DFT results

Zn2B2O5 (C2/c) / r²SCAN / magnetic moment per atom: 0.00 μ_B/atom